Sr2Cu2Zn in C2/m / r²SCAN / θ_D from the mean sound velocity: 209.4 K
TaV5N10 in Cm / MACE-MPA-0 (machine-learned potential) / θ_D from the mean sound velocity: 469.9 K
AgZnCdGaTe4 in Pm / vdW-DF2 / θ_D from the mean sound velocity: 149.1 K
Ba2SrCaSe4 in P2/m / PBEsol / θ_D from the mean sound velocity: 244.4 K
triclinic BaGeTe3 in #2 / PET-OMAD-S (machine-learned potential) / θ_D from the mean sound velocity: 107.8 K
Pd4Ni4Pt in I4/mmm / EAM (force field) / θ_D from the mean sound velocity: 297.3 K
rhombohedral ScYLa2O6 in #146 / HSE06 / θ_D from the mean sound velocity: 410.4 K
tetragonal Ru3VSi2 in #123 / PBEsol / θ_D from the mean sound velocity: 531.7 K
orthorhombic HfPTe in #71 / PBEsol / θ_D from the mean sound velocity: 297.4 K
monoclinic Ti4Pb2O9ClF in #8 / SevenNet-0 (machine-learned potential) / θ_D from the mean sound velocity: 343.6 K
tetragonal Zn2ZrSb in #119 / PBEsol / θ_D from the mean sound velocity: 366.5 K
rhombohedral Co3Mn in #166 / PBEsol (remark: doubtful) / θ_D from the mean sound velocity: 592.4 K
HgIn2PbI4 in C2/m / PET-OMat-S+D3(BJ) (machine-learned potential) / θ_D from the mean sound velocity: 101.3 K
hexagonal SnAuBa in #187 / PBEsol / θ_D from the mean sound velocity: 161.4 K
orthorhombic InTi3O in #63 / MACE-MPA-0 (machine-learned potential) / θ_D from the mean sound velocity: 412.3 K
orthorhombic GaAl2Pt3Zr3 in #38 / PET-OMAD-S (machine-learned potential) / θ_D from the mean sound velocity: 283.8 K